Calculated properties

AuCu3-type Tl₃Tb; LDA (remark: not the ground state); magnetic moment 1.44 μB/atom
SnNi₂Pu₂ [P4/mbm, No. 127], (100) face, 3.5 Å thick film; LDA+SOC (remark: not the ground state); magnetic moment 1.98 μB/atom
FeCr2S4 [C2/m], (001) surface, 15.3 Å film; HSEsol; magnetic moment 1.06 μB/atom
IrCoCuAl [F-43m]; optPBE-vdW; magnetic moment 0.25 μB/atom
Mn₄CrNb₅ [P4/mmm, No. 123]; HSE12; magnetic moment 0.11 μB/atom
AgP₂VS₆ [P2/c, No. 13], freestanding sheet, layer count 1; HSE06+D3(BJ) (remark: not the ground state); magnetic moment 0.20 μB/atom
Cs2CuMnI2Cl4 [Fmmm]; M06-SX; magnetic moment 0.40 μB/atom
bcc chromium, (311) face, 4.7 Å thick film; GGA-PBEsol (remark: doubtful); magnetic moment 0.29 μB/atom
K2MoOF5 [I4mm]; rMGGAC; magnetic moment 0.11 μB/atom
Nb4W3Mo4, (110) film, about 9 Å thick (on the ordered crystal's own axes), with Co for the outermost W; LDA; magnetic moment 0.01 μB/atom
Sn₂VNb₄ [R3̄m, No. 166], (101̄1) face, 8.0 Å thick film; r²SCAN; magnetic moment 0.08 μB/atom
MoReVO₈ [P3m1, No. 156]; r2SCAN+rVV10; magnetic moment 0.18 μB/atom
TiAl3-type Pt₃V, (100) face, 5.8 Å thick film; GGA-PBEsol; magnetic moment 0.33 μB/atom
clinopyroxene CoSrGe₂O₆; HSE12; magnetic moment 0.30 μB/atom
NiPd₃Mn₄ [Fmmm, No. 69]; r²SCAN; magnetic moment 2.31 μB/atom
V₃NbS₈ [Imm2, No. 44]; rVV10; magnetic moment 0.27 μB/atom
Co₂MoTi₃, film, in (101) orientation,, approx. thickness: 9 Å, orientation: {310} (parent cubic basis), substitution: Ir for outermost Co; r²SCAN; magnetic moment 0.28 μB/atom
AgCrTe2 [R-3m]; MS1; magnetic moment 0.75 μB/atom
GaFeMn [I4mm, No. 107]; HSE06; magnetic moment 2.00 μB/atom
MnTa₂ [I4/mmm, No. 139], (001) face, 4.8 Å thick film; r2SCAN+rVV10; magnetic moment 0.26 μB/atom
PrCsS₂ [R3̄m, No. 166]; TASK; magnetic moment 0.50 μB/atom
VCa₆S₄O₄ [I4/mmm, No. 139]; r²SCAN; magnetic moment 0.07 μB/atom
B19 AuTi [Pmma, No. 51], (100) face, 13.8 Å thick film; r²SCAN; magnetic moment 0.66 μB/atom
Bi₂Mn₂Ba [I4/mmm, No. 139], (100) face, 6.8 Å thick film; HSE12 (remark: not the ground state); magnetic moment 1.73 μB/atom